Simulation summary

* CdZn5S5Se (No. 156), under biaxial strain of -0.8% in the (10-10) plane: DFT-PBE c-axis length 19.26 angstrom, crystallographic density Dx 4.372 g/cm^3, average distance from each atom to its closest neighbor 2.372 angstrom, minimum first-shell distance around Se 2.437 angstrom, longest Se bond length in the first coordination shell 2.466 angstrom, strain perpendicular to the (10-10) plane 0.673 %
* Pd3As (I-4), +1% biaxial strain in the (001) plane: DFT-r2SCAN strain perpendicular to the (001) plane -1.406 %